First-principles data

Crystal, Symmetry, Functional, Result
MgZrPdCu, F-43m, r2SCAN meta-GGA, intensity reflection coefficient at 450 nm 42 %; intensity reflection coefficient at 550 nm 43 %; intensity reflection coefficient at 633 nm 46 %; intensity reflection coefficient at 650 nm 46 %
rhombohedral Ti3Mo3Ga2, R32, r2SCAN meta-GGA, EFG tensor eigenvalue Vzz for Ti -1.18 ×10²¹ V/m²; Ti-site field-gradient asymmetry parameter 0.27; Ti NQCC (absolute value) 7.04 MHz; highest pure quadrupole resonance frequency of titanium 1.50 MHz; EFG tensor eigenvalue Vzz for Mo 13.9 ×10²¹ V/m²; Mo-site field-gradient asymmetry parameter 0.21